At the DFT-r2SCAN level, BaSr₃In₂O₆Cl₂ (P2₁, monoclinic) shows a bulk elastic modulus of 78 GPa.
At the DFT-r2SCAN level, NiRhAs (P4/nmm, tetragonal) shows a shear modulus μ of 71 GPa and a Young's modulus of 192 GPa.